Computed values

crystal, symmetry, case, functional, remark, result
double perovskite Cl6Cs2NaYb, -, "+2.4% (001) biaxial strain, out-of-plane dimension fixed", DFT-r2SCAN, 4f levels left out, "energy relative to the unstrained cell 4.645 meV/atom; mean in-plane stress, positive in tension 1.129 GPa"
Bi8Te3, R-3m, "-1.5% biaxial strain in the (0001) plane, other dimensions held", MACE-MPA-0 (machine-learned potential), -, "energy relative to the unstrained cell 4.154 meV/atom; mean in-plane stress, positive in tension -1.251 GPa"
monoclinic BaLaO6SrTa, #8, uniaxial [001] strain of +3%, DFT-PBEsol, -, "energy relative to the unstrained cell 7.068 meV/atom; uniaxial stress, positive in tension 5.063 GPa"
monoclinic AlFe2GaH12K2, #5, +1.5% (001) biaxial strain, DFT-PBEsol, -, "energy relative to the unstrained cell 0.857 meV/atom; mean in-plane stress, positive in tension 1.128 GPa"
trigonal CGe5Si10, #156, "+2% (0001) biaxial strain, out-of-plane dimension fixed", DFT-r2SCAN, doubtful, energy relative to the unstrained cell 11.10 meV/atom
C2H12F6N6Ti, C2/m, "+2.4% biaxial strain in the (001) plane, other dimensions held", rVV10, -, "energy relative to the unstrained cell 2.923 meV/atom; mean in-plane stress, positive in tension 1.867 GPa"
Hf4TeSe3, C2, +0.8% biaxial strain in the (010) plane, PET-OMAD-S (machine-learned potential), -, "energy relative to the unstrained cell 1.787 meV/atom; mean in-plane stress, positive in tension 1.783 GPa"
Bi-IV, Cmce, -2% uniaxial strain along [010], DFT-PBEsol, doubtful, energy relative to the unstrained cell 1.786 meV/atom